Computed values

crystal, symmetry, case, functional, remark, result
"F/NiSi(010) (single adatom, clean surface, Pnma setting with b shortest)", -, -, transition-state theory on rev-vdW-DF2 with r²SCAN+rVV10's prefactor, "the same calculation in r2SCAN+rVV10 missed its lab check on barriers; probably depends on the cell's size; the thin slab distorts; the surface is metastable, as it has a lower form", rate per path of hopping in the easiest direction (25 °C) 0.016 s⁻¹; rate per path of hopping in the easiest direction (100 °C) 13 s⁻¹; rate per path of hopping in the easiest direction (250 °C) 29000 s⁻¹; rate per path of hopping in the easiest direction (400 °C) 2.1e+06 s⁻¹
hexagonal MoP, P-6m2, "cobalt impurity atoms dissolved, rich limits set by the pure elements or spontaneous vacancies, ignoring other compounds", RPBE on r²SCAN geometries, not checked against measurements, "equilibrium activation energy of diffusion as an interstitial, from its most stable site (Mo-rich) 2.73 eV; equilibrium activation energy of diffusion as an interstitial, from its most stable site (P-rich) 3.98 eV"